Calculated properties

[DFT (LDA)] BeCd2Se2Te [P3m1]: directional harmonic mean hole mass ⟨1/mh*⟩⁻¹ = 0.205 m_0
[PET-MAD-S 1.6 (machine-learned potential)] rock-salt SnTe [Fm-3m]: total-energy difference E − E_I4/mmm = -25.78 meV atom⁻¹
[PBEsol+DMFT] HfNi6Ge6 [P6/mmm]: maximum dynamically screened moment of a d shell in the paramagnetic state = 0.061 μ_B, largest instantaneous d-electron local moment = 0.986 μ_B, quasiparticle mass enhancement factor m*/mb = 1.203
[DFT-PBEsol] Nb5Ag [Cmmm], -1.6% uniaxial strain parallel to [001]: average volume per atom = 17.2 A^3/atom
[DFT-r2SCAN] RhSn2 [Pnma]: a-axis length = 8.166 Å, cell parameter along the b axis = 3.270 Å, lattice parameter c = 9.076 Å, crystal density = 9.328 g/cc, mean distance to the closest neighbouring atom = 2.736 Å, shortest Sn nearest-neighbour distance = 2.720 Å; vs expt.: RhSn2 (CoGe2 type): density = 9.39 g/cm³ (low-temperature form)
[DFT-r2SCAN] RbAlBiH [P3m1]: calculated energy gap = 1.01 eV
[evGW0@PBEsol] KAlTe2 [P42/m], +3% biaxial strain in the (001) plane, other dimensions held: calculated smallest direct gap = 4.172 eV
[BEEF-vdW] ZrNiSi2 [Pmn21]: average DOS within approximately ±0.2 eV of the Fermi level = 0.304 states/eV per atom